{"compound": "ZrCuGe", "space_group": "Pnma, no. 62", "system": "face: (2 1 0), rich: Ge", "method": "r2SCAN", "surface formation energy of the most stable termination of the (210) facet at the upper limit of the germanium chemical potential [J/m²]": 1.36, "Φ of the (210) surface (lowest-energy termination, Ge-rich limit) [eV]": 4.74}